## orthorhombic Mg2Pd2Zn in No. 71
r²SCAN results
absolute value of eQV_zz/h at the palladium nucleus: 202 MHz
highest Pd NQR frequency: 58.6 MHz
electric field gradient (EFG) Vzz at zinc nuclei: 8.75 ×10²¹ V/m²
EFG asymmetry (Zn): 0.86
absolute value of eQV_zz/h at the zinc nucleus: 25.8 MHz
highest Zn NQR frequency: 6.99 MHz

## triclinic C9H21CuIN3 in No. 2
r2SCAN+rVV10 results
absolute value of eQV_zz/h at the iodine nucleus: 615 MHz
highest I NQR frequency: 184 MHz

## Na2ZrBr6 in P-31m
r2SCAN+rVV10 results
absolute value of eQV_zz/h at the zirconium nucleus: 1.04 MHz
highest Zr NQR frequency: 0.311 MHz
electric field gradient (EFG) Vzz at bromine nuclei: 12.5 ×10²¹ V/m²
EFG asymmetry (Br): 0.06
absolute value of eQV_zz/h at the bromine nucleus: 93.2 MHz
highest Br NQR frequency: 46.6 MHz

## tetragonal SrScS2F in No. 123
r²SCAN results
absolute value of eQV_zz/h at the scandium nucleus: 9.26 MHz
highest Sc NQR frequency: 1.98 MHz
electric field gradient (EFG) Vzz at sulfur nuclei: -0.78 ×10²¹ V/m²
EFG asymmetry (S): 0.39
absolute value of eQV_zz/h at the sulfur nucleus: 1.30 MHz
highest S NQR frequency: 0.667 MHz